When hexagonal ordered Nb₂Ga₀.₅Al₀.₅C in P6̄m2 is calculated with r²SCAN, the ρ × λ (worst axis) is 39.4 ×10⁻¹⁶ Ω m².
When orthorhombic ordered Ba₀.₃₇₅Sr₀.₁₂₅Ca₀.₅ in Pmn2₁ is calculated with r²SCAN, the ρ × λ (worst axis) is 226 ×10⁻¹⁶ Ω m² and the current spin polarisation P is 91 %.
We ran r²SCAN on La4Ni2In5 in P2/m and found that its ρ × λ (worst axis) is 26.4 ×10⁻¹⁶ Ω m².
We ran r²SCAN on monoclinic CrMnZn₂ in Pm and found that its ρ × λ (worst axis) is 26.7 ×10⁻¹⁶ Ω m².
We ran r²SCAN on hexagonal Hf₄AlAsN₂ in P6̄m2 and found that its ρ × λ (worst axis) is 27.7 ×10⁻¹⁶ Ω m².
When orthorhombic Y₂Au₃In₅ in Cmc2₁ is calculated with r²SCAN, the ρ × λ (worst axis) is 67.5 ×10⁻¹⁶ Ω m².
We ran r²SCAN on rhombohedral Hf₃Rh₄Zn in R3̄m and found that its ρ × λ (worst axis) is 10.7 ×10⁻¹⁶ Ω m².
We ran r²SCAN on Hf2AgZn6 in P6/mmm and found that its ρ × λ (worst axis) is 22.9 ×10⁻¹⁶ Ω m².
When monoclinic NiPd₂As₄ in C2/m is calculated with r²SCAN, the ρ × λ (worst axis) is 18.2 ×10⁻¹⁶ Ω m².
When MnPd6Al5 in Cmmm is calculated with r²SCAN, the ρ × λ (worst axis) is 13.8 ×10⁻¹⁶ Ω m².
We ran r2SCAN+U on orthorhombic Ni₅MnO₄(BO₃)₂ in Pmc2₁ and found that its ρ × λ (worst axis) is 115 ×10⁻¹⁶ Ω m² and its current spin polarisation P is 100 %.
We ran r²SCAN on orthorhombic Nb₅WMo₆ in Immm and found that its ρ × λ (worst axis) is 8.38 ×10⁻¹⁶ Ω m².
We ran r²SCAN on orthorhombic Sc₂Ni₃Pt₃ in Pmmm and found that its ρ × λ (worst axis) is 20.1 ×10⁻¹⁶ Ω m² and its current spin polarisation P is -7 %.
We ran r²SCAN on tetragonal ZrTi₂ZnN in P4/mmm and found that its ρ × λ (worst axis) is 19.9 ×10⁻¹⁶ Ω m² and its current spin polarisation P is -55 %.
We ran r²SCAN on Fe2PtGa in P4/mmm and found that its ρ × λ (worst axis) is 14.7 ×10⁻¹⁶ Ω m² and its current spin polarisation P is 22 %.
When tetragonal Sc₂FePtC in P4/mmm is calculated with r²SCAN, the ρ × λ (worst axis) is 15.6 ×10⁻¹⁶ Ω m².